Simulation summary

We ran hybrid DFT (HSE06) on SrNiSn2 [P2_1/m] and found that its mean atomic volume is 24.3 Å³/atom.

When Ta3Te4 [P63/m] is calculated with DFT (PBEsol), the mean atomic volume is 25.0 Å³/atom.

We ran r²SCAN+rVV10 on VRh(101) [P4/mmm] (thickness t = 8.7 Å) and found that its work function Φ is 4.87 eV.

We ran DFT (PBEsol) on FePt4(110) [I4/m] (thickness t = 13.0 Å) and found that its work function Φ is 5.25 eV.

When La3PAs2 [Immm] is calculated with DFT (r2SCAN), the a-axis length is 4.349 angstrom, the unit-cell parameter b is 6.156 angstrom, the unit-cell edge length c is 13.06 angstrom, the calculated density is 5.677 g/cm³, the mean nearest-neighbour distance is 3.062 angstrom and the average distance d_avg from La to the 6 nearest atoms is 3.077 angstrom.

When RuPtAl4(11-20) [R-3m] (thickness t = 4.1 Å) is calculated with BEEF-vdW, the near-Fermi-level density of states (DOS, window half-width ≈ 0.2 eV) is 0.647 states/eV per atom.

When Ga_Si (site 2 of 3) in WGeSi [Fmm2] (1/12 substitution) is calculated with hybrid DFT (HSE06), the substitutional energy is 0.37 eV.

We ran HISS on CuF3 [C2/m] and found that its largest local spin magnetic moment μ_spin is 1.334 μB.

We ran hybrid DFT (HSE06) on Si2C [I-4m2] and found that its near-Fermi-level density of states (DOS, window half-width ≈ 0.4 eV) is 0.058 states/eV per atom.

When a sheet of ordered MoSe0.5Te1.5 [Cm] (1 monolayer) is calculated with r²SCAN+rVV10 (remark: doubtful), the conduction band minimum below the vacuum level is 4.07 eV.

We ran DFT (LDA) on Sr2AuCu [P21/m] (remark: doubtful: it includes the strain energy of another functional's geometry) and found that its enthalpy of formation is -0.40 eV atom⁻¹.

We ran DFT (PBEsol) on Sr2Bi2NiTe2O12 [R-3] and found that its magnetization M is 0.11 μB per atom.